Calculated properties

ZnSe (P6_3mc), keeping the ZnS lattice | DFT (PBE) | static dielectric constant: 8.7 [experiment: unstrained ZnSe (F-43m): static permittivity 9.1 (unclamped)]
HfTiZr2O8 (I-42m), biaxially strained by +2.25% in the (001) plane | DFT (PBEsol) | static dielectric constant: 46.9